According to HSE06 on r2SCAN geometries, an O atom (bonded to 2 Ga and 1 Zn; to 2 Ga and 2 Zn without the defect; 3.96 Å from the defect) at interstitial H (charge -1; as H on metal; nearest metals In at 1.8 Å, In at 1.9 Å, Zn at 2.8 Å, Zn at 3.0 Å and Zn at 3.3 Å) in amorphous InGaZnO4 of low density (5.24 g/cm³) (remark: such values missed their lab check; a learned potential made the glass; usually not the lowest form at this charge; includes a lasting rearrangement of the glass) has a ¹⁷O quadrupolar coupling constant C_Q of 5.67 MHz. At the HSE06 on r2SCAN geometries level, an In atom (bonded to 6 O; 3.81 Å from the defect) at an O vacancy holding one H (charge -1; as H on metal; the missing O was bonded to 3 In and 1 Zn; nearest metals In at 1.7 Å, Zn at 2.1 Å, In at 2.5 Å, In at 2.6 Å and In at 3.4 Å) in non-crystalline In–Ga–Zn oxide with [In]:[Ga]:[Zn] = 5:1:3 (remark: such values missed their lab check, which had only other elements; a learned potential made the glass; it may ionize in a larger cell; metals trap two of the electrons, and in HSE06 such forms are almost never as stable as charge +1) shows a C_Q(¹¹⁵In) of -111 MHz. According to DFT (LDA), a 4-layer stack of InSe in AbbA BaaB AbbA BaaB stacking (site order: bottom to top, uppercase = anion) (remark: not checked against measurements; the LDA lacks long-range dispersion) has an interlayer E_bind (per interface) of 9.81 meV/Å². According to DFT-r2SCAN, self-trapped holes (a peroxide at charge +2) in amorphous In2O3 (charge +2, as a peroxide ion, with O bonded to In at 2.20 Å, In at 2.30 Å, In at 2.35 Å, and O bonded to In at 2.27 Å, In at 2.27 Å, In at 2.35 Å) (remark: a learned potential made the glass) has a d(O–O) of 1.508 Å, a maximum harmonic wavenumber ν̃_max of the defect atoms, host held fixed of 827 cm^-1 and an average Bader effective charge of the O in question of -0.72 e. According to r2SCAN+rVV10, the etch step (*O)SiF3 + MeOH(g) → *OH + SiF3(OCH3)(g) (MeOH breaking the last Si-O back bond; once the site has reacted with 2 HF) on single-silanol-terminated (101) surface of α-cristobalite SiO2 with a hydroxyl density of 4.9 nm⁻² (lateral cell size: 1.63 nm²) has an equilibrium length of the product's new O-H bond of 0.96 Å. At the r2SCAN+rVV10 level, a single Rh adatom on bare C54-TiSi2(001) (remark: this method missed its lab check on metal adatoms; probably depends on the cell's size; the thin slab distorts; the surface is metastable, as it has a lower form; one such structure, met by chance) shows an E_ads (free-atom reference) after it has entered or rearranged the surface of -7.738 eV. At the DFT-PBEsol level, wurtzite AlN with Zn on 4.17% of the cation sites and Sn on 4.17% of the cation sites (stress-free, one quasi-random Al44Zn2Sn2N48 cell) (remark: the same calculation in r2SCAN+rVV10 missed its lab check) shows a kt² of 7.2 %. At the optB86b-vdW level, AP-stacked bilayer HfS2 along the sliding path from AbC AcB to AbC BaC (site order: bottom to top, uppercase = anion) (remark: the same calculation in r2SCAN+rVV10 missed its lab check; sensitive to the choice of valence shells) shows a shear soliton width (Frenkel-Kontorova model) of 4.79 nm. According to optB88-vdW//rev-vdW-DF2, the reaction Ru(acac)(CO)2* → Ru(CO)2* + acac* on Ru/Si-terminated CsCl-type RuSi(110) (acac: acetylacetonate) (remark: the same calculation in rev-vdW-DF2 missed its lab check; the saddle is mainly another motion than the bond's breaking) has an activation energy from the adsorbed reactant of 1.43 eV. According to r2SCAN+rVV10, tricarbonyl(2,3-dimethylbutadiene)ruthenium adsorbed on TiN(111), with a full layer of O in the places of the next N, and H on one O in three (intact molecule, surface coverage 1.08 nm^-2) (remark: an idealized termination) has a minimum nonbonded C(ads)···H(surf) distance of 2.25 Å. At the PBEsol ΔSCF on r2SCAN+rVV10 geometries level, an O atom (in CH3O3S; bonded to S, and to Hf of the surface; one of 2 alike) of reacted MeSO3H (split into CH3O3S (on Hf) and H (on O)) on monoclinic HfO2(-111) hydroxylated to 2.3 bridged and 2.3 terminal OH groups/nm² (adsorbate coverage of 0.76 per nm²) (remark: not checked against measurements; other products may be lower) shows an O 1s core-electron binding energy (CEBE) shift referenced to O attached to S in an isolated CH3SO3H molecule of -1.53 eV. At the r2SCAN (VASP) level, Hf occupying the Si lattice site at a (4,4)-type quadruple Shockley fault lying in the (0001) plane of C1 Si1 (P63mc, No. 186) (polytype: 4H, Zhdanov order: towards the Si face, charge: 0, reference: same defect at the cubic site in bulk) (remark: not checked against measurements) shows a relative defect energy ΔE at a hexagonal (h) site 0.9 Å from the fault mid-plane towards the anion-polar face of 0.225 eV, a relative energy of the site with local cubic stacking 1.6 Å from the fault midplane on the cation-face side of 0.010 eV, an E_site (cubic stacking, 3.5 Å from the fault midplane toward the anion face) of 0.198 eV, a relative energy of the site with local cubic stacking 4.1 Å from the fault midplane on the cation-face side of 0.213 eV and an E_seg (hexagonal stacking, 14.2 Å from the fault midplane toward the cation face) of 0.229 eV. At the r2SCAN with semicore states level, an O atom (bonded to 4 Zn at 1.93 to 2.11 Å) in non-crystalline In–Ga–Zn oxide with [In]:[Ga]:[Zn] = 1:1:2 (no defects, quench #1) (remark: such values missed their lab check; a learned potential made the glass) shows a ¹⁷O quadrupolar coupling constant C_Q of 2.09 MHz. At the HSE06 on r2SCAN geometries level, an O atom (bonded to 2 In and 1 Zn at 2.08 to 2.14 Å) in amorphous indium-zinc oxide (1:3 In:Zn) (no defects, quench #4) (remark: such values missed their lab check; a learned potential made the glass) shows a ¹⁷O quadrupolar coupling constant C_Q of 4.41 MHz. According to DFT-r2SCAN, S-doped InP (F-43m, 7.3×10²⁰ cm⁻³, 3.7% of P sites substituted) (periodic impurity array (q = 0), undoped r2SCAN+rVV10 latt. params., w/o SOC) (remark: not checked against measurements) has an E(lowest split CBM level, doped) − E_CBM(undoped) of -0.146 eV, a spectral weight carried by the lowest level arising from the conduction-band-edge splitting of 92 %, a change in energy on doping of the second-lowest level arising from the conduction band edge splitting of 0.552 eV and a spectral weight of the second-lowest sublevel of the split CBM of 7 %. At the scalar-relativistic r2SCAN level, the N + Sn system (two neutral atoms in free space) (zero of energy at infinitely separated atoms, lowest electronic state obtained) (remark: not checked against measurements) shows an E_int at R = 0.45 Å of 991.3 eV, an E_int at R = 0.5 Å of 734.6 eV, an E_int at R = 0.6 Å of 410.9 eV, an E_int at R = 0.7 Å of 240.1 eV, an E_int at R = 0.8 Å of 146.0 eV and an E_int at R = 0.9 Å of 91.46 eV.